| Crystal | Symmetry | System | Functional | Result |
|---|---|---|---|---|
| KInTe2 | I4/mcm | - | MPB, on r2SCAN+rVV10 with the gap of HSE06 | minimum wavelength for anomalous GVD in a waveguide 834 nm |
| monoclinic Cu2GeS3 | Cc | gap: own, wavelength: 589, thickness: 500 | r2SCAN with independent particles and r2SCANh's gap, where absorption reaches 1 per μm | optical absorption edge taken at α = 1 μm⁻¹ 1.23 eV |